## clean AlN(10-10), As atom (bonded to 3 H, and to Al of the surface) of intact adsorbed AsH3, coverage 1.08 per nm²
r2SCAN on r2SCAN+rVV10 geometries results
remark: at best metastable, as a reacted form is lower
initial-state Bader charge of As (no core hole): 0.57 e
final-state partial charge on As from Bader analysis, including the charge of the core hole: 0.37 e
Bader electrons gained by the adsorbate upon core-hole creation (overestimates the charge transfer): 0.26

## 4H-SiC, As–Al defect pair (As(Si)–Al(Si)), 4H polytype, charge 0, on the Si site with 4 C at 1.89 to 1.90 Å and the Si site with 4 C at 1.88 to 1.89 Å, atom: As with 4 C at 1.89 to 1.93 Å, part of the defect
r²SCAN results
ground-state partial charge on arsenic from Bader analysis: 1.34 e

## clean GaAs(110), surface As atom (bonded to 2 Ga, and to O of the adsorbate; 0.1 Å above the adsorbate-free surface's top heavy atom) beside reacted H2O2 (split into H2O (on Ga) and O (on As and Ga)), coverage 0.74 per nm²
r2SCAN on r2SCAN+rVV10 geometries results
remark: other products may be lower
initial-state Bader charge of As (no core hole): 0.10 e
final-state partial charge on As from Bader analysis, including the charge of the core hole: 0.05 e

## CuAu-I ordered In0.5Ga0.5As, substitutional Pt on the Ga site (Pt(Ga)), In and Ga in alternate (001) planes (the real alloy is mostly random), charge -1
r²SCAN results
mean QTAIM charge q(As) of 4 atoms 2.4 Å from the centre of the defect: -0.43 e
mean QTAIM charge q(In) of 2 atoms 4.0 Å from the centre of the defect: 0.69 e
mean QTAIM charge q(In) of 6 atoms 4.1 Å from the centre of the defect: 0.69 e
mean QTAIM charge q(Ga) of 4 atoms 4.3 Å from the centre of the defect: 0.66 e
Bader effective charge of an individual As atom at a distance of 4.9 Å from the defect center: -0.70 e

## AlAs, H–Be defect pair (H(i)–Be(Al)), charge 0, atom: As with 1 H at 1.53 Å and 3 Al at 2.47 Å, 1.5 Å from the defect
r²SCAN results
ground-state partial charge on arsenic from Bader analysis: -1.12 e
Bader charge difference Δq of As (defective minus pristine crystal): 0.87 e